rhombohedral potassium barium strontium iodide (K2BaSrI6) [R3] / DFT (r2SCAN) / CBM effective mass: 0.35 m0
Ge2As2O [Cmc21] / DFT (LDA) / CBM effective mass: 0.26 m0
orthorhombic NaH2SI [Pmma] / DFT (PBEsol) / CBM effective mass: 0.33 m0
monoclinic Na4SiCN4 [C2/m] / DFT (PBEsol) / CBM effective mass: 0.58 m0
tetragonal MgNaAsO4 [I-4] / DFT (PBEsol) / CBM effective mass: 0.48 m0
cubic potassium sodium antimonide (K2NaSb) [F-43m] / DFT (PBEsol) / CBM effective mass: 0.10 m0
tetragonal Ga2SiTe [I-42d] / DFT (r2SCAN) (remark: doubtful) / CBM effective mass: 0.17 m0
trigonal cadmium mercury zinc sulfide (Cd3Hg2Zn3S8) [P3m1] / EV93 / CBM effective mass: 0.17 m0
AgAlGeSe3S [P1] / r²SCAN+D3(BJ) / CBM effective mass: 0.24 m0
monoclinic cadmium mercury zinc telluride (Cd2HgZnTe4) [Pm] / DFT (PBEsol) (remark: doubtful: the gap is so narrow that the bands may be inverted) / CBM effective mass: 0.02 m0
rhombohedral MgPb4Se2Te3 [R3m] / DFT (PBEsol) / CBM effective mass: 0.19 m0
monoclinic ordered Cd0.75Hg0.25F2 [Pm] / r²SCAN+SOC / CBM effective mass: 0.36 m0
rhombohedral yttrium lutetium aluminum sulfide (Y2LuAlS6) [R3] / r²SCAN+D3(BJ) / CBM effective mass: 1.04 m0
rhombohedral LiGePSe [R3m] / revTPSS (remark: doubtful: the gap is so narrow that the bands may be inverted) / CBM effective mass: 0.09 m0
rhombohedral LaSrSbS [R3m] / r²SCAN+SOC / CBM effective mass: 0.31 m0
monoclinic strontium niobium oxide (Sr2Nb2O7) [C2/m] / DFT (PBEsol) (remark: doubtful) / CBM effective mass: 1.96 m0
tetragonal yttrium gallium aluminum nitride (YGa2AlN4) [I-4] / r²SCAN+rVV10 / CBM effective mass: 0.26 m0
orthorhombic ordered Sn0.75Si0.25O2 [Immm] / AM05 / CBM effective mass: 0.23 m0
CsAlSeS [Ama2] / r²SCAN+D4 / CBM effective mass: 0.37 m0
tetragonal ordered Hg0.25Mg0.75S [P-4m2] / DFT (PBEsol) / CBM effective mass: 0.23 m0
ZnTa2O6 [P42/mnm] / WC / CBM effective mass: 0.91 m0
monoclinic cesium gallium telluride (CsGaTe2) [C2] / DFT (PBEsol) / CBM effective mass: 1.02 m0
trigonal Ba2H2O2ClBr [P3m1] / DFT (r2SCAN) / CBM effective mass: 0.42 m0
BeZnCd2Se4 [P-42m] / r²SCAN+D4 / CBM effective mass: 0.15 m0
rhombohedral lithium sodium bismuth bromide (LiNa2BiBr6) [R3] / DFT (PBEsol) / CBM effective mass: 0.94 m0
orthorhombic strontium zinc oxide (Sr2ZnO3) [Pnma] / DFT (r2SCAN) / CBM effective mass: 0.34 m0
trigonal CaSWO6 [P3] / DFT (PBEsol) (remark: doubtful) / CBM effective mass: 2.53 m0
hexagonal barium palladium oxide (BaPdO3) [P6322] / SCAN+rVV10 (remark: doubtful) / CBM effective mass: 2.02 m0
cubic radium tin oxide (RaSnO3) [Pm-3m] / DFT (PBEsol) / CBM effective mass: 0.11 m0
tetragonal TiAgLiMgSe4 [I-4] / DFT (r2SCAN) / CBM effective mass: 0.89 m0
CaPtH2 [R-3m] / WC / CBM effective mass: 0.20 m0
SrBiPO6 [P312] / DFT (r2SCAN) / CBM effective mass: 0.50 m0